{"formula": "gas-phase protolysis Co(EtCp)2 + HI → Co(EtCp)I + EtCpH", "case": "EtCpH: 1-ethylcyclopentadiene", "xc": "ωB97X-D3(BJ)", "length of the newly formed Co–I bond in the first product [Å]": 2.44, "Mayer bond order (MBO) of the newly formed Co–I bond in the first product": 1.11, "Co Hirshfeld charge (first product) [e]": 0.26, "length of the newly formed H–C bond in the second product [Å]": 1.11, "MBO of the newly formed H–C bond in product 2": 0.92}